## H interstitial in amorphous In-Al-Zn-O (In:Al:Zn = 3:1:2), charge +1, as a hydroxyl whose O is bonded to Zn at 1.94 Å, In at 2.20 Å, with the next O 1.84 Å from H
r²SCAN results
remark: a learned potential made the glass; this method's wavenumbers just missed their lab check
O-H stretching frequency in the harmonic approximation: 3369 cm-1
O-H bond length: 0.982 Å
Bader net charge on hydrogen: 0.59 e